{"formula": "H-terminated Si(100)-(2×1), one H per dimer atom, after substituting F for 5.1 H per nm²", "case": "removal of one surface atom as SiF(g), surface area of 1.18 nm² per cell", "xc": "RPBE//r2SCAN+rVV10", "remark": "not checked against measurements; an upper bound", "minimum removal energy over the sites sampled, any ligands coming from the surface [eV]": 5.14}
{"formula": "Cl on O's site in amorphous In-Ga-Zn oxide (In:Ga:Zn = 1:1:2)", "xc": "r²SCAN", "remark": "a learned potential made the glass; not checked against measurements; some of its traps are shallow in r2SCAN, and may ionise in a larger cell", "standard deviation of the ε(+1/-1) transition level across defect sites [eV]": 0.40}
{"formula": "F⁻-induced Sn–O bond scission in the SnO2 model cluster Sn(OH)3-OSn(OH)3 in water", "case": "plus 2 explicit H2O, etchant conc. 1 M, route beginning with attachment of the incoming group to the metal", "xc": "LC-ωPBE-D3(BJ)/SMD//B3LYP-D4", "remark": "this method missed its lab check; the metal has fewer neighbors than in many solids, so may react far more easily than its film; the metal may hold too few waters; ωB97M-V's barriers on metals are below measured ones; forms with a further bridge, which can be much lower, were left out", "ΔG‡(25 °C, largest rise from reactants or any earlier minimum) [kJ/mol]": 43.5, "decadic logarithm of the Eyring–Polanyi rate per bond in s⁻¹ at 25 °C with etchant at 1 mol dm⁻³": 5.2}
{"formula": "wurtzite AlN with Sc on 50% of the cation sites, with the dopants confined to every second basal plane", "case": "stress-free, Al24Sc24N48 cell, single domain", "xc": "HSE", "remark": "functionals disagree widely", "piezoelectric strain coefficient d33 [pm/V]": 20.3, "thin-film piezoelectric coefficient d33,f along c, substrate-clamped [pm/V]": 9.71}
{"formula": "gas-phase bond fission of TiH2Cl yielding TiH2 + Cl", "xc": "r2SCAN-D4//ωB97X-D3(BJ)", "remark": "not checked against measurements", "energy required to break the bond at T = 0 K [eV]": 4.80}
{"formula": "amorphous MoO3 with 4.1 OH per nm² (a model of molybdenum's native oxide)", "case": "reaction [C4H9S]* + MoO2Cl2 → Cl* + [C4H9S]MoO2Cl at a full inhibitor layer of butanethiol (bound by BuSH + OH* → C4H9S* + H2O; 4.1 per nm²), less one molecule per cell,, 1.46 nm² cell", "xc": "HSE06-D3(BJ)//r2SCAN+rVV10", "remark": "not checked against measurements; its electronic state is in doubt; one patch of a glass that a learned potential made", "ΔE, separated reactants → separated products [eV]": -0.16}
{"formula": "the gas-phase reaction AlBrI2 → AlBrI + I", "xc": "a collision-limit estimate on ωB97M-V//PBE0-D3(BJ) with Lindemann falloff", "remark": "not checked against measurements", "log10 of the upper limit to the rate constant in s⁻¹ at 300 °C in 100 Pa of N2": -15.6}
{"formula": "gas-phase reaction WCl4(OH)2 → WCl4(OH) + OH", "xc": "a collision-limit estimate on PBE0-D3(BJ)", "remark": "not checked against measurements", "upper bound on log10(k∞/s⁻¹) at 200 °C": -12.4, "upper bound on log10(k∞/s⁻¹) at 300 °C": -7.0, "upper bound on log10(k∞/s⁻¹) at 400 °C": -3.2}
{"formula": "clean strained Ge(001)-(2×1), ε∥ = +1.5%", "case": "reaction Si2H6(g) → SiH3* + SiH3* (dissociative adsorption; the two halves go to facing atoms of two dimer rows) at whichever two nearby dimer atoms give the lowest path (bare Ge and bare Ge), A = 2.64 nm² per surface cell", "xc": "RPBE//r2SCAN+rVV10", "remark": "not checked against measurements; other bonds change too; the product isn't quite the equation's", "reaction energy with the separated reactants as the zero of energy, to the product [eV]": 0.99}
{"formula": "K_i in amorphous GeO2", "case": "q = +1 e, averaged over the simulation cells", "xc": "r²SCAN", "remark": "a learned potential made the glass", "Bader atomic charge of K at the migration starting point [e]": 0.93, "net spin moment at the initial site of the migration path [μ_B]": 0, "nearest-neighbour distance of K in the initial state of migration [angstrom]": 2.88, "glass strain energy at the initial minimum of the migration path [eV]": 0.24}
{"formula": "amorphous SiOCN with 11% H (modelled as Si40O40N18C10H14)", "case": "reaction Si-N + H2 → Si-H + H-N of one molecule with one Si-N bond, at one 1.74 Å bond picked for a low transition state, with the attacked Si bonded to 1 O, 1 N and 2 C, and the leaving N to 1 H and 2 Si at angles of 113° and 121° to the bond", "xc": "transition-state theory on r2SCAN+rVV10", "remark": "not checked against measurements; the glass is a bond-switching model; the highest of 2 saddles; no tunnelling or back reaction", "log₁₀ A (pre-exponential factor A in s⁻¹, with zero-point correction, 900 °C)": 9.2}
{"formula": "Al3Sc", "sg": "Pm-3m", "case": "Cu_Al at the (111) APB, displacement vector 1/2[1-10], relative to its bulk site", "xc": "RPBE on rescaled r2SCAN geometries (VASP)", "remark": "not checked against measurements", "site energy at 1.1 Å from the fault center with 8 Al and 4 Sc neighbors [eV]": 0.258, "site energy at 1.1 Å from the fault center with 9 Al and 3 Sc neighbors [eV]": 0.138}
{"formula": "two-dimensional SnTe monolayer with the SnS-type lattice", "case": "under +1% biaxial strain, relaxed from a polar initial structure", "xc": "r²SCAN", "remark": "not checked against measurements", "calculated energy band gap [eV]": 1.1}
{"formula": "gaseous CF3CH2CH3", "case": "name: 1,1,1-trifluoropropane", "xc": "ωB97M-V//ωB97X-D3(BJ)", "contribution of carbon 2p atomic orbitals to the molecular orbital that loses an electron on vertical ionization [%]": 44, "contribution of fluorine 2p atomic orbitals to the molecular orbital that loses an electron on vertical ionization [%]": 30, "contribution of hydrogen 1s atomic orbitals to the molecular orbital that loses an electron on vertical ionization [%]": 20, "r_rms of the orbital vacated on vertical ionisation [angstrom]": 1.8}
{"formula": "isolated system of one neutral niobium atom and one neutral indium atom", "case": "lowest state found, referenced to the free atoms", "xc": "scalar-relativistic PBE0", "remark": "not checked against measurements", "interatomic potential at 2.4 Å [eV]": -1.121}
{"formula": "gaseous GaH2(NH2)", "case": "name: amidodihydridogallium", "xc": "r2SCAN-D4//ωB97X-D3(BJ)", "remark": "this method's mean absolute error is over its lab check's limit", "vertical ionization energy [eV]": 9.69}